When a neutral Bi atom on Si's site in clean Si(001)-(2×1) surface, ε$_{xx}$ = ε$_{yy}$ = +3.0% (surface supercell of 2.51 nm²) is calculated with r²SCAN+rVV10 (remark: this method missed its lab check; a bare dimer is flat rather than buckled in some state; on this stretched face a flat dimer may be lower; the reference has a trapped carrier, so it depends on that one's depth), the layer-9-to-layer-2 segregation energy, negative values favour segregation is -0.61 eV, the ΔE$_{seg}$ (L9 → L3, trough site between dimer rows), <0 favourable is -0.49 eV, the E$_{seg}$(9→4), inter-row site, negative = favourable is -0.43 eV and the E$_{seg}$, 9th → 6th layer (negative if favorable) is -0.14 eV.
When a neutral Te atom on Si's site in clean 2×1 Si(001) with all top-layer sites occupied by phosphorus (surface supercell of 2.36 nm²) is calculated with RPBE//r²SCAN+rVV10 (remark: r2SCAN+rVV10 missed its lab check), the layer-9-to-layer-2 segregation energy, negative values favour segregation is -1.21 eV, the ΔE$_{seg}$ (L9 → L3, trough site between dimer rows), <0 favourable is -0.31 eV, the energy change on moving the atom from the ninth to the third layer, beneath a dimer row is -0.07 eV, the energy of the atom in the fourth layer under a dimer row relative to the ninth layer is 0.33 eV and the E$_{seg}$, 9th → 6th layer (negative if favorable) is -0.01 eV.